Calculated properties

compound & symmetry & functional & remark & net magnetization [μB per atom] \\
\hline
rhombohedral ScTb3S6 & R3, rhombohedral & r²SCAN & 4f moments left out & 0.00 \\
orthorhombic Cu2Ce2LiSi3 & Cmcm, orthorhombic & r²SCAN & - & 0.00 \\
orthorhombic Bi3Ba2 & Immm, orthorhombic & GGA-PBE & - & 0.00 \\
orthorhombic PdK4S3 & Immm, orthorhombic & optB86b-vdW & - & 0.00 \\
BaPb3 & Pm-3m & r²SCAN & - & 0.00 \\
L12-ordered IrMn3 & - & GGA-PBE & - & 0.37 \\
YRu3Si2 & Imma & r²SCAN & - & 0.15 \\
orthorhombic Ac2O2Se & Amm2, orthorhombic & GGA-PBE & - & 0.00 \\
monoclinic Ga2Au2Na & C2/m, monoclinic & r²SCAN & - & 0.00 \\
trigonal UAg2Cl6 & P321, trigonal & r2SCAN+rVV10 & - & 0.00 \\
Hg2AuS2F & C2 & r2SCAN+D4 & - & 0.00 \\
rhombohedral ErLiTe2 & R-3m, rhombohedral & optB86b-vdW & 4f moments left out & 0.00 \\
TiNi2Si2 & I4/mmm & r2SCAN+rVV10 & the magnetic order is undecided & 0.08 \\
triclinic Mn5O13P2 & P-1, triclinic & r²SCAN & - & 0.00 \\
Si4O7BrCl & C2/m & r²SCAN & - & 0.00 \\
orthorhombic Sn3Pd & Cmce, orthorhombic & r²SCAN & - & 0.00 \\
trigonal In2Mg2BaN4 & P-3m1, trigonal & r²SCAN & - & 0.00 \\
GdB12 & Fm-3m & GGA-PBE & - & 0.00 \\
cubic CuLiO2 & Fd-3m, cubic & r²SCAN & - & 0.50 \\
orthorhombic C2S & Fddd, orthorhombic & r²SCAN & - & 0.00 \\
Th9Ni2As9 & I4/mmm & r²SCAN & - & 0.00 \\
monoclinic MoAlNaO5 & C2/c, monoclinic & GGA-PBE & - & 0.00 \\
rhombohedral ZrVO7P & R3m, rhombohedral & r2SCAN+U & - & 0.00 \\
trigonal CuBiP2Se6 & P-31c, trigonal & r2SCAN+rVV10 & - & 0.00 \\